DFT results

CoCl₂(101̄4) slab with one more CoCl₂ unit, reaction Co(HCOO)2* → Co(HCOO)2(g) at the added Co atom (originally bonded to 4 Cl), lateral cell area of 1.49 nm²
functional: ωB97M-V//r2SCAN+rVV10
remark: not checked against measurements
etch product desorption energy: 2.10 eV